Compound; Symmetry; Method; Result
Br6LaNaPb; P3, #143; r2SCAN; "elastic constant C33 43.01 GPa; elastic constant C44 20.84 GPa; VRH Poisson's ratio 0.303; longitudinal sound velocity v_l (polycrystalline) 3.080 km/s; aggregate shear-wave velocity V_S 1.637 km/s; θ_D from elastic constants 176.8 K"
AlInTe4Zn; I-4, #82; PET-OMAD-S (machine-learned potential); lowest zone-centre optic mode frequency (negative when imaginary) 54.64 cm-1